DFT results

| compound | symmetry | case | functional | average nearest-neighbour interatomic distance [Å] | avg. 1NN shell distance (Ir site) [Å] |
|---|---|---|---|---|---|
| Ir3Ni2Ge2Si3 | Cmmm | on the lattice of Co3Ni2Ge2Si3 | PBE+D3(BJ) | 2.360 | 2.567 |